DFT results

At the r²SCAN level, Sr$_{4}$Pd$_{4}$Sb$_{3}$As (space group Imm2, No. 44) (remark: doubtful) shows a density of states within about 0.4 eV of the Fermi level of 0.608 states/eV per atom.